r²SCAN gives TaWCrMn [F-43m, No. 216] a Bader partial charge averaged over Ta sites of 0.78 e, a Bader partial charge averaged over W sites of -0.33 e, a Bader partial charge averaged over Cr sites of -0.01 e and a Bader partial charge averaged over Mn sites of -0.44 e.
r²SCAN gives Na₂MnUN₄ [P2/m, No. 10] a ΔE to next VB (same spin) of 0.08 eV.